Computed values

[ωB97M-V//ωB97X-D3(BJ)] dissociative ionization of gaseous SiF3(OCH2CF3) by electron impact to give SiF3, rearranged OCH2CF3⁺ and 2 outgoing electrons (remark: not checked against measurements): 0 K thermochemical threshold energy = 13.19 eV
[optB88-vdW//rev-vdW-DF2] reaction Ti(CH3CH(CH3)O)* + H* → Ti* + CH3CH(CH3)OH* on Al-terminated Al3Ti(110) (remark: this method puts whole depositions too far uphill): reaction energy for separately adsorbed reactants and products = 1.56 eV
[r2SCAN] low-density amorphous structure of InGaZnO4 at 5.24 grams per cubic centimetre, O atom (bonded to 1 In, 1 Ga and 1 Zn at 1.88 to 2.06 Å), pristine structure from quench run 3 (remark: such values missed their lab check; a learned potential made the glass): nuclear quadrupole coupling constant C_Q of ¹⁷O = -4.52 MHz, quadrupole asymmetry parameter η = 0.86
[HSE06+rVV10 on r²SCAN+rVV10 geometries] single Pd atom on free-standing monolayer 1H-MoSe2 with one Se of the top layer substituted by O (remark: the same calculation in r2SCAN+rVV10 missed its lab check): E_bind at the most favourable binding site, free-atom reference, positive when bound = 2.06 eV, ETS − E_free atom for penetration through the sheet = 1.38 eV, energy relative to an adatom on the pristine sheet at its deepest site = 0.01 eV, energy of the penetration transition state referenced to the adatom on the pristine sheet = 3.45 eV
[r²SCAN+rVV10] Bi-doped tetragonal (P42/nmc) Hf0.5Zr0.5O2 with Bi on 18.8% of cation sites and compensating vacancies on 4.69% of O sites, unstressed, disorder represented by a single Hf13Zr13Bi6O61 quasirandom cell (remark: not checked against measurements; the tetragonal cell is distorted, and is tetragonal only on average): calculated bandgap (counting any defect levels) = 3.81 eV
[HSE06 on r²SCAN geometries] elemental silicon (Si) (Fd-3m, no. 227), C substituting for Si at the interstitial-type Frank partial, Burgers vector 1/3⟨111⟩, line along ⟨110⟩, fault plane (111), core structure: 5/7 ring, with every atom fourfold, one defect per 15.4 Å of line (remark: the same calculation in r2SCAN missed its lab check): dislocation binding energy of the defect with charge 0, positive if attractive = 1.69 eV
[LAK + Boltzmann transport with a constant mean free path] Ti5Ge3 (P63/mcm), r2SCAN structure (remark: the same calculation in r2SCAN missed its lab check): nH(295 K) from the magnitude of the mean Hall coefficient = 9.50 ×10²² cm⁻³, Hall-effect mobility at 295 K per nm of carrier mean free path = 0.277 cm²/(V s)
[ωB97M-V//ωB97X-D3(BJ)] La(SiH3)2⁺ (rearranged structure) + SiH3⁻ ion-pair channel of electron collisions with La(SiH3)3 in the gas phase (remark: not checked against measurements): 0 K thermochemical threshold energy = 6.07 eV
[PBEsol on HSE06 geometries] beta-Ga2O3 (C2/m), Ti on Ga's site next to a vacancy of Ga, charge 0, spin 1, on the Ga site with 4 O at a mean 1.84 Å and the Ga site with 4 O at a mean 1.84 Å, about C2h symmetry, nucleus: Ga with 4 O at 1.83 to 1.86 Å, 4.28 Å from the atom with the most spin, mean of 2 alike (remark: the isotropic part lacks core polarization): ⁶⁹Ga isotropic hyperfine coupling = -3.66 MHz, ⁶⁹Ga anisotropic hyperfine parameter b (A∥ = a + 2b) = 0.17 MHz
[LAK ΔSCF on r²SCAN geometries] amorphous In-Ga-Zn-O (In:Ga:Zn = 1:2:1), O atom (neighbours Ga at 1.83 Å (which has 4 O), Ga at 1.85 Å (4 O), Zn at 1.99 Å (4 O); 3.11 Å from the defect) at an O vacancy (charge +2; the missing O was bonded to 3 Ga; nearest metals Ga at 2.5 Å, Ga at 2.6 Å, Ga at 2.8 Å, Zn at 3.5 Å and Ga at 3.6 Å) (remark: not checked against measurements; a learned potential made the glass; includes a lasting rearrangement of the glass; without the cell's charged background, about 0.2 eV higher per unit of positive charge): ΔEB(O 1s) with respect to the pristine-film O average = 0.42 eV
[HSE06] cubic diamond (carbon), substitutional As, charge 0, spin 1/2, about C3v symmetry, nucleus: C with 4 C at 1.54 Å, 6.13 Å from the atom with the most spin (remark: the cell is far too small for this state): isotropic ¹³C hyperfine coupling constant = 23.8 MHz, anisotropic ¹³C HFC A_aniso (A∥ = A_iso + 2A_aniso) = 0.01 MHz, spin-up minus spin-down electron count in the atom's Voronoi cell = 0.004 electrons, s contribution to the site's PAW-sphere spin magnetisation = 0.003 electrons, p-orbital spin population in the atom's PAW sphere = 0.001 electrons
[r²SCAN+rVV10] F2 on fluorinated wurtzite ZnO(10-10) with 11.9 F/nm², coverage 0.75 × 10¹⁴ cm⁻², molecular state (remark: the surface is metastable, as it has a lower form; at best metastable, as a reacted form is lower in r2SCAN+rVV10): adsorption-induced deformation energy of the surface = 0.02 eV, E_def(adsorbate) = 0.00 eV, interaction term of the adsorption energy, with adsorbate and surface in their deformed geometries = -0.31 eV, non-local dispersion part of the adsorption energy = -0.13 eV, ΔZPE_ads = 0.02 eV, highest normal-mode wavenumber of the adsorbate in the harmonic approximation = 953 1/cm
[B3LYP-D4/C-PCM with no outer waters] [Ru(C2H3N3)2(H2O)4]³⁺ complex in water, octahedral, doublet, ligand bound by 2 ring N, protonated at ring N ×2; ligand, in any protonation state: 1,2,4-triazole: distance from the Ru center to the ligand's coordinated ring nitrogen = 2.004 Å, d_min(Ru–OH2) = 2.075 Å, longest Ru–O(aqua) distance = 2.095 Å
[rev-vdW-DF2 on r²SCAN+rVV10 geometries] isolated Ir atom on substrate-free 1H-WS2 single layer with a same-side S vacancy pair on nearest-neighbour sites of the upper face (remark: not checked against measurements; the highest hop lies on one face, not in the crossing): activation energy for passing through the sheet from above, starting from the landing site = 3.90 eV, crossing barrier from the lower face to the upper face, with the landed adatom as initial state = 1.34 eV
[r²SCAN+rVV10] polar orthorhombic (Pca21) Hf0.5Zr0.5O2, clamped to the polar phase's (001) plane at -1% biaxial strain, in its own lowest orientation, one quasi-random Hf16Zr16O64 cell: cell volume divided by the number of cation sites = 33.04 Å3, average biaxial film stress σf (compressive negative) = -5.0 GPa
[RPBE//rev-vdW-DF2] C2H6 adsorbed on Ni-terminated δ-Ni2Si(100) (axes b < a < c) (remark: the same calculation in rev-vdW-DF2 missed its lab check): ΔE_ads (negative for stable adsorption) = 0.08 eV, ΔEf [CH4(g)/H2(g) reference] = 0.90 eV
[r²SCAN molecular dynamics] pristine Pt(111), one impact of a neutral 14.3 eV Xe atom, 45° off normal, 0 K slab, initial line of flight 1.08 and 1.87 Å from two Pt atoms of the top layer, depth z positive into the slab from the outermost host atom (remark: one trajectory, not a mean): depth of the incident particle at 90.7 fs = -1.60 Å, depth of the incident particle at 94.8 fs = -1.56 Å, depth of the incident particle at 133.6 fs = -1.94 Å, depth of the incident particle at 173.5 fs = -2.67 Å, depth of the incident particle at 232.6 fs = -3.80 Å, depth of the incident particle at 272.2 fs = -4.56 Å
[rev-vdW-DF2//r²SCAN+rVV10] EtSH adsorbed on aminated monoclinic HfO2(001), with 3.8 bridging NH2 and 3.8 bridging OH per nm², coverage 0.95 × 10¹⁴ cm⁻², molecular state (remark: not checked against measurements; the surface is metastable, as it has a lower form): binding energy to the surface (negative if bound) = -0.57 eV
[ωB97M-V//ωB97X-D3(BJ)] gaseous TiCpH2, name: (cyclopentadienyl)dihydridotitanium: Ti 3d character of the orbital vacated on vertical ionization = 82 %, Ti 4s character of the orbital vacated on vertical ionization = 8 %, fraction of the vertically ionized orbital outside the occupied free-atom shells = 4 %, rms radius of the hole orbital for vertical ionization = 1.2 Å
[transition-state theory on RPBE//r²SCAN+rVV10] amorphous SiO2 with an areal OH density of 4.1 groups/nm², reaction O-H* + O-HfCl3* → (O)2HfCl2* + HCl (later ligand exchange; following O-H* + HfCl4 → O-HfCl3* + HCl; the grafted Hf is bonded to one O and one OH of the surface), lateral cell area of 1.45 nm² (remark: r2SCAN+rVV10 missed its lab check on barriers; a higher saddle may lie on the way; one patch of a glass that a learned potential made; the products lie above the transition state): common logarithm of the reaction rate constant over the barrier (s⁻¹) at T = 100 °C = 11.8
[HSE06] L12 ScGa3 (Pm-3m, no. 221), at the r2SCAN equilibrium geometry: Sharvin conductance per unit area through the (001) plane = 0.811 ×10¹⁵ S/m², Sharvin conductance per unit area through the (110) plane = 0.807 ×10¹⁵ S/m², Sharvin conductance per unit area through the (111) plane = 0.788 ×10¹⁵ S/m²
[r²SCAN ΔSCF on r²SCAN+rVV10 geometries] gaseous triethylaluminium (AlEt3), Al atom (bonded to 3 C), isolated molecule (remark: its lab check passed, but lacked some of these elements): aluminum 2p3/2 core-electron binding energy shift (ΔCEBE) from Al bonded to 3 Cl in gaseous AlCl3 = -3.73 eV, ΔBE_initial(Al 2p3/2) vs. Al bonded to 3 Cl in AlCl3(g) = -3.57 eV, Al 2p3/2 final-state shift (screening part only) vs. Al bonded to 3 Cl in AlCl3(g) = -0.16 eV
[r²SCAN+rVV10] single Ru atom adsorbed on the Cu(100) surface at 1/4 ML Cl coverage (remark: not checked against measurements; it may sink or react before it hops; the added element's arrangement is assumed): Ed (hopping, easiest direction) = 0.456 eV
[HSE06] oxygen vacancy near the a-HfO2/a-InGa3Zn2O8 interface, a-InGa3Zn2O8 side, 0.7 Å from interface 1, local coordination 1 Ga + 1 Hf + 1 Zn (remark: one site in one model): integrated spin density in charge state +2 = 0.00 μ_B, shortest Ga–Hf separation across the vacancy, charge state +2 = 3.19 Å
[HSE06] Al7 B1 N8 (Cm, no. 8), interstitial As, chemically ordered alloy (remark: a lower state may be missing; a charge may not be stable; the host's gap may be too narrow; this method missed its lab check): transition level ε(0/+) measured from the VBM = 2.95 eV, transition level ε(0/+) measured down from the CBM = 2.10 eV, transition level ε(-/0) measured from the VBM = 3.10 eV, transition level ε(-/0) measured down from the CBM = 1.96 eV
[ωB97M-V//ωB97X-D3(BJ)] gas-phase dissociation Hf(NMe2)3⁻ → Hf(NMe2)2⁻ + NMe2 (remark: not checked against measurements; more diffuse functions might bind the anion more): D(0 K) = 3.83 eV
[r²SCAN+rVV10] hydroxyl-covered (0001) face of alpha-Al2O3 with 15.3 bridged OH groups/nm², band of the C-H stretch of CH bonded to two C and Hf (the higher in wavenumber of 2 such; 4 modes per cell) at the reacting site after the step O-H* + Hf(MeCp)2Me(OMe) → O-Hf(MeCp)2(OMe)* + CH4, A_cell = 1.4 nm² (remark: not checked against measurements; the product may have lower forms): IR band intensity per simulation cell (electric field along the surface normal) = 5.0 km/mol
[RPBE//rev-vdW-DF2] reaction Rh(C2H4)2(acac)* → Rh(CH3C(O)CHC(CH2)O)(C2H4)2* + H* on Rh(111) precovered with 23.5 B per nm², 1.57 nm² cell, acac: acetylacetonate (remark: the layer has a lower arrangement that the search missed; the search may have missed a lower arrangement of the layer): apparent activation barrier, referenced to the gas-phase reactant = 1.29 eV
[transition-state theory on rev-vdW-DF2//r²SCAN+rVV10] hydroxylated monoclinic ZrO2(-111) facet bearing 4.5 bridging OH groups per square nanometer, MoO2Cl2 adsorbed on a full inhibitor layer of bis(dimethylamino)dimethylsilane (bound by SiMe2(NMe2)2 + H* → SiC4H12N* + C2H7N; 2.3 per nm²), 1.33 nm² periodic slab, gas held at 10 Pa (remark: not checked against measurements; the reference layer relaxed to a lower form; with estimated vibrations): log10 of the equilibrium fractional coverage by the intact molecule at 400 °C, ignoring reactions = -11.2
[a collision-limit estimate on CCSD(T)//PBE0-D3(BJ)] gas-phase reaction Cr(CO)4 → Cr(CO)3 + CO (remark: not checked against measurements; a ground state's spin is unsure): log10 of an upper bound on the high-pressure rate constant in s⁻¹ at 200 °C = -0.8, log10 of an upper bound on the high-pressure rate constant in s⁻¹ at 300 °C = 2.8, log10 of an upper bound on the high-pressure rate constant in s⁻¹ at 400 °C = 5.4
[PBEsol ΔSCF on r²SCAN+rVV10 geometries] bare Ir(111), C atom (bonded to 3 H and N; one of 6 alike) of intact adsorbed ZrCp(NMe2)3, coverage 0.98 per nm² (remark: its lab check passed, but had no case like this; at best metastable, as a reacted form is lower): C 1s binding energy (referenced to the Fermi level, calibrated to one measured line) = 285.19 eV
[HSE06 ΔSCF on r²SCAN geometries] a-GaZnO (Ga:Zn = 1:1), Ga atom (with a share of the trapped electrons; neighbours O at 1.88, 1.91 and 2.00 Å; nearest metal Zn at 2.38 Å; 1.34 Å from the defect) at an O vacancy holding one H (charge -1; as H on metal; the missing O was bonded to 2 Ga and 2 Zn; nearest metals Ga at 1.3 Å, Zn at 1.8 Å, Zn at 2.1 Å, Zn at 3.2 Å and Zn at 3.4 Å) (remark: not checked against measurements; a learned potential made the glass; metals trap two of the electrons, and in HSE06 such forms are almost never as stable as charge +1; without the cell's charged background, about 0.2 eV higher per unit of positive charge): ΔEB(Ga 2p) with respect to the pristine-film Ga average = -1.04 eV